At the SCAN+rVV10 level, a neutral Sr vacancy in SrPt3P [C2/m] (30-atom cell) (remark: doubtful: the cells may differ in a second way, such as a distortion that only some of them made, so their differences needn't come from the stated change) shows a density of electronic states g(E) within roughly 0.4 eV on either side of the Fermi level of 0.315 states/eV per atom.
According to HSE06 hybrid DFT, Cs2PtCl2Br2 [Pmm2] has an a-axis length of 4.865 Å, a lattice constant b of 7.691 Å and a unit cell dimension c of 7.688 Å.
According to GGA-PBEsol, a neutral B interstitial in Ba6AgN [R-3] (32-atom cell, from the pure elements) has an E_form of 0.0 eV.
According to PBEsol+DMFT, Mg4Rh2PtAu(10-10) surface [R-3m] (3.8 Å thick film) has a calculated band gap of 0.0 eV.